Formula  Symmetry  System  Theory  Remark  Result
θ-Al2O3  C2/m  vacancy of Al next to a vacancy of O  HSE06 hybrid DFT  -  pairing energy for neutral defects (energy released on pairing) 7.29 eV
2H-WS2  P63/mmc  Cl on S's site next to Re on W's site  HSE06 hybrid DFT  the donor level of Re_W is probably too deep  pairing energy for (Cl_S–Re_W)^{+} from Cl_S^{+} + Re_W^{0} (energy released on pairing) 0.40 eV; pairing energy for (Cl_S–Re_W)^{0} from Cl_S^{0} + Re_W^{0} (energy released on pairing) 1.01 eV
monoclinic HfO2  -  substitutional tin on the hafnium site paired with substitutional calcium on the hafnium site (Sn_Hf–Ca_Hf)  HSE06 hybrid DFT  some electrons of Ca_Hf–Sn_Hf(-4) may be the host's own  pairing energy for Fermi energy at the conduction band edge (energy released on pairing) -0.65 eV
monoclinic Ga2O3  -  substitutional silicon on the gallium site paired with substitutional iron on the gallium site (Si_Ga–Fe_Ga)  HSE06 hybrid DFT  -  pairing energy for Fermi level at the host's own trapped hole's level (energy released on pairing) -0.22 eV; pairing energy for Fermi energy at mid-gap (energy released on pairing) 0.03 eV; pairing energy for Fermi energy at the conduction band edge (energy released on pairing) 0.46 eV; pairing energy for neutral defects (energy released on pairing) 0.85 eV
Ge  -  oxygen interstitial defect paired with bismuth on a lattice site (O_i–Bi_Ge)  HSE06 hybrid DFT  -  pairing energy for (Bi_Ge–O_i)^{+} from Bi_Ge^{+} + O_i^{0} (energy released on pairing) -0.03 eV
ordered Hf0.5Zr0.5O2  Pc, no. 7  substitutional yttrium on the hafnium site paired with substitutional magnesium on the hafnium site (Y_Hf–Mg_Hf), ordered alloy phase  HSE06 hybrid DFT  Mg_Hf–Y_Hf(-3) can rearrange into a lower defect; Mg_Hf–Y_Hf can rearrange into a lower defect  pairing energy for Fermi energy at mid-gap (energy released on pairing) -0.27 eV; pairing energy for Fermi energy at the conduction band edge (energy released on pairing) -0.27 eV
Si  -  silicon self-interstitial paired with gold on a lattice site (Si_i–Au_Si)  r2SCAN meta-GGA  -  pairing energy for (Au_Si–Si_i)^{-} from Au_Si^{-} + Si_i^{0} (energy released on pairing) 2.67 eV
HfO4Si  I4_1/amd, no. 141  substitutional phosphorus on the silicon site paired with substitutional phosphorus on the silicon site (P_Si–P_Si)  PBE0  some electrons of P_Si–P_Si(-6) may be the host's own; P_Si–P_Si(-6) may not be converged; the host may rearrange around P_Si–P_Si(-6); some electrons of P_Si(-3) may be the host's own  pairing energy for (P_Si–P_Si)^{6-} from P_Si^{3-} + P_Si^{3-} (energy released on pairing) -0.91 eV
4H-CSi  -  substitutional phosphorus on the carbon site paired with substitutional nitrogen on the carbon site (P_C–N_C)  r2SCAN meta-GGA  -  pairing energy for (N_C–P_C)^{2+} from N_C^{+} + P_C^{+} (energy released on pairing) -0.43 eV
OZn  -  zinc self-interstitial paired with substitutional sulfur on the oxygen site (Zn_i–S_O)  HSE06 hybrid DFT  -  pairing energy for (S_O–Zn_i)^{2+} from S_O^{0} + Zn_i^{2+} (energy released on pairing) 0.24 eV
GaN  -  nitrogen-site vacancy paired with substitutional iron on the gallium site (V_N–Fe_Ga)  r2SCAN meta-GGA  -  pairing energy for (Fe_Ga–V_N)^{3+} from Fe_Ga^{0} + V_N^{3+} (energy released on pairing) 0.15 eV; pairing energy for (Fe_Ga–V_N)^{2+} from Fe_Ga^{0} + V_N^{2+} (energy released on pairing) 0.45 eV; pairing energy for (Fe_Ga–V_N)^{+} from Fe_Ga^{0} + V_N^{+} (energy released on pairing) 0.18 eV; pairing energy for (Fe_Ga–V_N)^{0} from Fe_Ga^{-} + V_N^{+} (energy released on pairing) 1.51 eV; pairing energy for (Fe_Ga–V_N)^{-} from Fe_Ga^{-} + V_N^{0} (energy released on pairing) 2.24 eV
cubic AsB  F-43m, no. 216  substitutional silicon on the arsenic site paired with substitutional carbon on the arsenic site (Si_As–C_As)  HSE06 hybrid DFT  -  pairing energy for Fermi energy at the valence band edge (energy released on pairing) -0.50 eV; pairing energy for Fermi energy at mid-gap (energy released on pairing) -0.50 eV; pairing energy for Fermi energy at the conduction band edge (energy released on pairing) -0.50 eV; pairing energy for neutral defects (energy released on pairing) -0.50 eV